Computed values

Calculations on the acid dissociation [Mg(C6H4O2)(H2O)4] ⇌ [Mg(C6H4O2)(OH)(H2O)2]⁻ + H2O + H⁺ in aqueous solution (ligand, in any protonation state: catecholate) with r²SCAN-D4/SMD//B3LYP-D4 with 12 explicit outer waters (remark: the same calculation in ωB97M-V/SMD missed its lab check; the method's mean absolute error on like measurements is 2.6 log units) yield an acidity constant pK_a at 25 °C of 11.2. With ωB97M-V/C-PCM//B3LYP-D4 with no outer waters and a literature proton hydration energy, we obtain for the aqueous equilibrium [Ru(SO4)(H2O)5] ⇌ [Ru(SO4)(OH)(H2O)4]⁻ + H⁺ (ligand, in any protonation state: sulfate) (remark: the same calculation in ωB97M-V/SMD missed its lab check; a structure keeps a stray imaginary mode) an acidity constant pK_a at 25 °C of 12.3. With r²SCAN-D4/SMD//B3LYP-D4 with no outer waters and a literature proton hydration energy, we obtain for the aqueous equilibrium [Pd(C3H2O4)(H2O)2] ⇌ [Pd(C3H2O4)(OH)(H2O)]⁻ + H⁺ (ligand, in any protonation state: malonate) (remark: the same calculation in ωB97M-V/SMD missed its lab check; the method's mean absolute error on like measurements is 4.0 log units) an acidity constant pK_a at 25 °C of 5.1. Calculations on [Ru(C3H3O4)(H2O)4]⁺(aq) = [Ru(C3H2O4)(H2O)4](aq) + H⁺(aq) (ligand, in any protonation state: malonate) with LC-ωPBE-D3(BJ)/SMD//B3LYP-D4 with no outer waters and a literature proton hydration energy (remark: the same calculation in ωB97M-V/SMD missed its lab check; the method's mean absolute error on like measurements is 4.1 log units) yield an acidity constant pK_a at 25 °C of 2.3. Calculations on the aqueous equilibrium [Al(C10H13N2O8)(H2O)] ⇌ [Al(C10H12N2O8)]⁻ + H2O + H⁺ (ligand, in any protonation state: ethylenediaminetetraacetate) with PBE0-D3(BJ)/SMD//B3LYP-D4 with 12 explicit outer waters (remark: the same calculation in ωB97M-V/SMD missed its lab check; the method's mean absolute error on like measurements is 2.2 log units) yield an acidity constant pK_a at 25 °C of 1.1. With r²SCAN-D4/SMD//B3LYP-D4 with 12 explicit outer waters, we obtain for the loss of H⁺ and 2 H2O from [Hg(C2HO4)(H2O)5]⁺ in water to give [Hg(C2O4)(H2O)3] (ligand, in any protonation state: oxalate) (remark: the same calculation in ωB97M-V/SMD missed its lab check; the method's mean absolute error on like measurements is 2.6 log units) an acidity constant pK_a at 25 °C of -1.4. With ωB97M-V/SMD//B3LYP-D4 with no outer waters and a literature proton hydration energy, we obtain for the conversion of aqueous [Bi(HSO4)(H2O)7]²⁺ to [Bi(SO4)(H2O)6]⁺ and H⁺ accompanied by loss of one H2O (ligand, in any protonation state: sulfate) (remark: this method missed its lab check; the method's mean absolute error on like measurements is 4.1 log units) an acidity constant pK_a at 25 °C of -6.8 and a ΔrG° at 25 °C of -38.6 kJ mol⁻¹. With r²SCAN-D4/SMD//B3LYP-D4 with no outer waters and a literature proton hydration energy, we obtain for the aqueous equilibrium [As(HPO4)(OH)4]⁻ ⇌ [AsO2(HPO4)(OH)]²⁻ + H2O + H⁺ (ligand, in any protonation state: phosphate) (remark: the same calculation in ωB97M-V/SMD missed its lab check; the method's mean absolute error on like measurements is 4.0 log units) an acidity constant pK_a at 25 °C of 4.2. Calculations on the acid dissociation [FeCl2(H2O)4] ⇌ [FeCl2(OH)(H2O)2]⁻ + H2O + H⁺ in aqueous solution with r²SCAN-D4/SMD//B3LYP-D4 with 12 explicit outer waters (remark: the same calculation in ωB97M-V/SMD missed its lab check; the method's mean absolute error on like measurements is 2.6 log units) yield an acidity constant pK_a at 25 °C of 7.5. Calculations on the acid dissociation [Ca(C3H2O4)(H2O)7] ⇌ [Ca(C3H2O4)(OH)(H2O)5]⁻ + H2O + H⁺ in aqueous solution (ligand, in any protonation state: malonate) with LC-ωPBE-D3(BJ)/SMD//B3LYP-D4 with no outer waters and a literature proton hydration energy (remark: the same calculation in ωB97M-V/SMD missed its lab check; the method's mean absolute error on like measurements is 4.1 log units) yield an acidity constant pK_a at 25 °C of 17.6. With DLPNO-CCSD(T)/CBS//B3LYP-D4 plus ωB97M-V/SMD solvation with no outer waters and a literature proton hydration energy, we obtain for the aqueous equilibrium [Zr(C2H5NO2)(OH)2(H2O)4]²⁺ ⇌ [Zr(C2H4NO2)(OH)2(H2O)3]⁺ + H2O + H⁺ (ligand, in any protonation state: glycinate) (remark: the same calculation in ωB97M-V/SMD missed its lab check; the method's mean absolute error on like measurements is 4.4 log units) an acidity constant pK_a at 25 °C of -1.0. Calculations on the dissociation of aqueous [Ru(C2H8N2)(H2O)4]²⁺ into [Ru(C2H8N2)(OH)(H2O)3]⁺ and H⁺ (ligand, in any protonation state: ethylenediamine) with r²SCAN-D4/SMD//B3LYP-D4 with no outer waters and a literature proton hydration energy (remark: the same calculation in ωB97M-V/SMD missed its lab check; the method's mean absolute error on like measurements is 4.0 log units) yield an acidity constant pK_a at 25 °C of 10.6. With ωB97M-V/SMD//B3LYP-D4 with 12 explicit outer waters, we obtain for [Ce(C6H5O7)(H2O)5]⁺(aq) = [Ce(C6H5O7)(OH)(H2O)4](aq) + H⁺(aq) (ligand, in any protonation state: citrate) (remark: this method missed its lab check; the method's mean absolute error on like measurements is 1.6 log units) an acidity constant pK_a at 25 °C of 8.1 and a ΔrG° at 25 °C of 46.2 kJ mol⁻¹.